First-principles data

MoF6 adsorbed on a full inhibitor layer of bis(dimethylamino)dimethylsilane (bound by SiMe2(NMe2)2 + H* → SiC4H12N* + C2H7N; 2.1 per nm²) on amorphous SiO2 with 4.1 OH per nm² (1.45 nm² cell, gas at 10 Pa) was studied in transition-state theory on optB88-vdW//r2SCAN+rVV10 (remark: not checked against measurements; one patch of a glass that a learned potential made; the slab has a lower form; with estimated vibrations), where its log10 θ_mol,eq (fractional, non-reactive) at 400 °C equals -6.1.